First-principles data

compound, space group, system, functional, electron work function [eV], experimental value
AlCNb2 MAX phase (10-10) surface, "P63/mmc, No. 194", thickness t = 13.4 Å, PBEsol, 4.05, -
C54-titanium disilicide (100) surface, -, thickness t = 3.6 Å, PBEsol, 3.95, TiSi2 (Fddd): work function = 4.1 eV
B20 NiSi, P213, "(001) surface, 6.8 Å film", PW91, 4.52, NiSi (Pnma): work function = 4.82 eV
fcc rhodium (111) surface, -, thickness t = 4.4 Å, PBEsol, 5.31, "work function = 5.2 eV (single crystal, (111) face)"
MnP-type palladium monosilicide (010) surface, -, thickness t = 6.9 Å, r2SCAN, 4.67, -
TaNb2N3, Cm, "(010) surface, 7.3 Å film", PBEsol, 4.22, -
Fe3Sn, -, "(0001)-cut slab, approx. thickness 8 Å, Ga instead of the outermost Sn", PBE, 4.64, -
tetragonal CoRu (110) surface, "P4/mmm, No. 123", thickness t = 3.6 Å, PBEsol, 4.87, -